Calculated properties

With r2SCAN, we obtain for hexagonal MnZr$_{27}$Te$_{26}$ (P$\bar{6}$m2, #187) a shear modulus of 56 GPa and a Young's modulus of 141 GPa. With r2SCAN, we obtain for triclinic Bi$_{12}$CoTa$_{3}$O$_{28}$ (P1, #1) a shear modulus of 53 GPa and a Young's modulus of 136 GPa. With r2SCAN, we obtain for rhombohedral Ca$_{3}$Nb$_{4}$O$_{12}$F$_{2}$ (R$\bar{3}$m, #166) a shear modulus of 90 GPa and a Young's modulus of 221 GPa. Calculations on orthorhombic SrGaAlTe$_{4}$ (I222, #23) with r²SCAN+rVV10 yield a shear modulus of 18 GPa and a Young's modulus of 45 GPa. With LDA, we obtain for Cr$_{2}$GaC MAX phase a shear modulus of 137 GPa and a Young's modulus of 339 GPa. Calculations on MgZrBi (P4/nmm) with r2SCAN yield a shear modulus of 23 GPa and a Young's modulus of 63 GPa. With r²SCAN+U, we obtain for orthorhombic MgW$_{2}$O$_{6}$ (Pmn2$_{1}$, #31) a shear modulus of 82 GPa and a Young's modulus of 206 GPa. Calculations on cubic MnPd$_{7}$ (Fm$\bar{3}$m, #225) with r2SCAN yield a shear modulus of 57 GPa and a Young's modulus of 155 GPa.